Computed values

According to r2SCAN meta-GGA, Si at the coincidence interface of Mo(001) with TiN(001) (most stable site, one solute atom per 0.79 nm², matched at 8:9 surface cells, rotated by 45°, TiN strained by -0.7% and -0.7%) (remark: an idealized interface, with no sites tried inside the TiN) has a distance between the silicon solute and its closest molybdenum neighbor of 2.59 Å, a distance between the silicon solute and its closest titanium neighbor of 2.60 Å, a distance between the silicon solute and its closest nitrogen neighbor of 3.54 Å, a Bader charge of the silicon solute of -0.89 e and a V_Voronoi of the Si solute of 14.2 Å³.

At the r2SCAN meta-GGA level, Si at the coincidence interface of Mo(110) with Ta-terminated WC-type TaN(0001) (most stable site, one solute atom per 1.05 nm², matched at 15:14 surface cells, rotated by 0.4°, TaN strained by 1.4% and -0.7%) (remark: an idealized interface, with no sites tried inside the TaN) shows a distance between the silicon solute and its closest molybdenum neighbor of 2.64 Å, a distance between the silicon solute and its closest tantalum neighbor of 2.75 Å, a Bader charge of the silicon solute of -0.66 e and a V_Voronoi of the Si solute of 16.0 Å³.